{"compound": "ordered CrSe₀.₅S₀.₅", "space_group": "P6̄m2", "method": "r2SCAN", "calculated energy band gap [eV]": 0.0}